Computed values

r²SCAN gives the 99Ru Mössbauer spectrum of MoRu3 (space group P63/mmc) an isomer shift at Ru nuclei with respect to a metallic Ru absorber of 0.06 mm/s, a Ru Mössbauer quadrupole coupling constant e²qQ of -0.15 mm/s, a Ru-site V_zz of -1.89 ×10²¹ V/m² and a quadrupole asymmetry parameter for ruthenium of 0.27.
r²SCAN gives orthorhombic Ba1 Mg1 O2 (space group Cmcm) a pressure coefficient of the band gap dE_g/dP of 7.2 meV/GPa, a calculated dE_g/d ln V of -0.68 eV, a calculated hydrostatic deformation potential of the lowest direct gap (dE/d ln V) of 0.29 eV and a bulk modulus of elasticity of 94.1 GPa.
r²SCAN gives Th(SO4)(OH)2 (space group Pnma) a pressure coefficient of the band gap dE_g/dP of 58.8 meV/GPa, a calculated dE_g/d ln V of -2.91 eV, a calculated hydrostatic deformation potential of the lowest direct gap (dE/d ln V) of -2.76 eV and a bulk modulus of elasticity of 49.4 GPa.
r2SCAN+SOC predicts that monoclinic Li1 Na2 Sc3 Se6 (space group C2/m) has a valence-band spin-splitting energy of 0.00 meV, a spin-splitting parameter α of the valence band of 0.00 eV Å, a SOC-induced conduction-band spin splitting of 0.00 meV and a conduction-band spin-splitting coefficient α of 0.00 eV Å.